Simulation summary

NbCoPt2 in Pmmn by r2SCAN → G 102 GPa, modulus of elasticity in tension 269 GPa, Poisson coefficient 0.32, mass density 15.3 g/cc, inverse volume compressibility 243 GPa, universal anisotropy index A^U 0.34